Computed values

compound & symmetry & method & result \\
\hline
TaTi$_{2}$AgS$_{6}$(0001) & P3m1 & r²SCAN+rVV10 & γ$_{surf}$ 0.21 J/m² \\
0.96-micron-thick Al$_{3}$GaAs$_{2}$Sb$_{2}$ with 1E15/cm³ doping & - & PBEsol & mixing enthalpy ΔH$_{mix}$ relative to the binaries 51.9 meV/atom \\